Simulation summary

Q: What does DFT (PBE) give for Si substituting for P in Al4PAs2Sb (P-42m) (1 in 8) (remark: doubtful)?
A: The substitution energy is 2.08 eV.